Computed values

| Compound | System | Method | Result |
|---|---|---|---|
| gaseous GaMeBr⁺ | singlet, cation of: bromo(methyl)gallium | ωB97X-D3(BJ) | r(Ga-C) 1.909 Å; r(Ga-Br) 2.166 Å; Br-Ga-C bond angle 180 ° |
| gaseous GaMe2(OSiMe3)⁺ | doublet, cation of: dimethyl(trimethylsiloxo)gallium | ωB97X-D3(BJ) | distance from the gallium centre to a ligand carbon atom 1.938 Å; r(Ga-O) 1.874 Å; C-Ga-C bond angle 143 °; narrowest C–Ga–O angle 108 °; widest angle at gallium between Ga–C and Ga–O bonds 109 ° |
| gaseous GaMe2Br | - | PBE0-D3(BJ) | interatomic distance between the central gallium atom and the carbon atom of the ligand 1.944 Å; interatomic distance between the central gallium atom and the bromine atom of the ligand 2.314 Å; q(Ga) of the central atom, IAO 0.86 e; Bader charge of the central Ga atom 1.33 e |
| gaseous GaMeI⁺ | singlet, cation of: iodo(methyl)gallium | ωB97X-D3(BJ) | r(Ga-C) 1.912 Å; r(Ga-I) 2.345 Å; C-Ga-I bond angle 180 ° |
| gaseous GaMe2(StBu)⁺ | doublet, cation of: (tert-butanethiolato)dimethylgallium | ωB97X-D3(BJ) | distance from the gallium centre to a ligand carbon atom 1.936 Å; r(Ga-S) 2.398 Å; C-Ga-C bond angle 144 °; C-Ga-S bond angle 108 ° |
| gaseous GaMe(NH2)2⁺ | doublet, cation of: diamido(methyl)gallium | ωB97X-D3(BJ) | r(Ga-C) 1.919 Å; length of the shortest bond between central Ga and ligand N 1.779 Å; longest center-to-ligand Ga–N distance 2.055 Å; narrowest C–Ga–N angle 112 °; widest angle at gallium between Ga–C and Ga–N bonds 148 °; N-Ga-N bond angle 100 ° |
| gas-phase formation of Ga(CH$_{3}$)$_{2}$Cl and CH$_{4}$ from Ga(CH$_{3}$)$_{3}$ and HCl by protonolysis | - | ωB97X-D3(BJ) | r(Ga–C) of the reacting bond in the first reactant 1.97 Å; MBO(Ga–C) for the reacting bond in the first reactant 1.03; first reactant's Hirshfeld charge on gallium 0.52 e; d(H–Cl) of the reacting bond in the second reactant 1.28 Å; MBO(H–Cl) for the reacting bond in the second reactant 0.99 |
| vapor-phase ligand metathesis of Ga(C$_{2}$H$_{5}$)$_{3}$ with Al(CH$_{3}$)$_{3}$ giving Ga(C$_{2}$H$_{5}$)$_{2}$(CH$_{3}$) and Al(C$_{2}$H$_{5}$)(CH$_{3}$)$_{2}$ | - | ωB97X-D3(BJ) | r(Ga–C) of the reacting bond in the first reactant 1.98 Å; MBO(Ga–C) for the reacting bond in the first reactant 1.01; first reactant's Hirshfeld charge on gallium 0.50 e; d(Al–C) of the reacting bond in the second reactant 1.96 Å; MBO(Al–C) for the reacting bond in the second reactant 1.05; Hirshfeld atomic charge q(Al) in the second reactant 0.59 e |